Computed values

formula  case  method  remark  result
α-cristobalite SiO$_2$(101) surface with 4.9 single silanol groups per nm²  band of the Hf-O stretch of OH bonded to Hf (mixed with the bend of OH bonded to Hf and Si; the 2nd highest in wavenumber of 3 such; one mode per cell) at the reacting site after the step O-Hf(C5H5)(OH)2* + H2O → O-Hf(OH)3* + CpH (earlier: HfCp(NMe2)3 binds at O-H and loses NMe2 as HNMe2, then H2O replaces the grafted group's NMe2 with OH, releasing HNMe2 (twice)), supercell cross-section 1.6 nm²  DFT (PBEsol)  not checked against measurements; the product may have lower forms; less sure, as it couples to atoms that were held; rough, from few k-points  infrared band strength per cell, summed over the two in-plane axes 57 km/mol
H-passivated Si(100)-2×1 surface made up of H–Si–Si–H dimers  band of the rock of CH3 bonded to N (mixed with the antisymmetric N-C stretch of CH3 bonded to N; the 3rd highest in wavenumber of 3 such; 2 modes per cell) at the reacting site after the step Si-H* + Mo(NtBu)2(NMe2)2 → Si-Mo(NtBu)2(NMe2)* + HNMe2, supercell cross-section 1.2 nm²  DFT (PBEsol)  not checked against measurements; the product may have lower forms  IR intensity per cell with the field normal to the surface 0.0 km/mol
clean (0001) surface of ruthenium  band of the up-and-down vibration of H bonded to three Ru (one mode per cell) at the reacting site before the step C5H5* + H* → CpH (earlier: CpH dissociates at a bond to H), supercell cross-section 1.0 nm²  r²SCAN+rVV10  not checked against measurements  IR intensity per cell with the field normal to the surface 0.1 km/mol
β-Si3N4(0001) with 6.0 NH2 and 6.0 NH per nm²  band of the Si-Cl stretch of Cl bonded to Si (one mode per cell) at the reacting site after the step N-H* + SiMe3Cl → N-SiMe2Cl* + CH4, 1.5 nm² cell  HSE06-D3(BJ)  not checked against measurements; the product may have lower forms; less sure, as it couples to atoms that were held  IR intensity per cell with the field normal to the surface 4.8 km/mol
a-InGaZnO$_4$ with 6.9 surface OH sites per nm²  band of the rock of CH3 bonded to C (the 2nd highest in wavenumber of 3 such; 2 modes per cell) at the reacting site before the step O-H* + O-SiH2(NHtBu)* → (O)2SiH2* + tBuNH2 (earlier: SiH2(NHtBu)2 binds at O-H and loses NHtBu as tBuNH2), supercell cross-section 1.2 nm²  DFT (PBEsol)  not checked against measurements; one small patch, and a learned potential made the glass  IR intensity per cell with the field normal to the surface 1.5 km/mol